Computed values

[DFT (r2SCAN)] rubidium metaphosphate (Cmcm, #63): mean Bader charge (Rb) = 0.91 e, mean Bader charge (P) = 3.88 e, mean Bader charge (O) = -1.60 e
[DFT (r2SCAN)] Ti₅AgSb₃ (P6₃/mcm, #193): mean Bader charge (Ti) = 1.08 e, mean Bader charge (Ag) = -0.84 e, mean Bader charge (Sb) = -1.52 e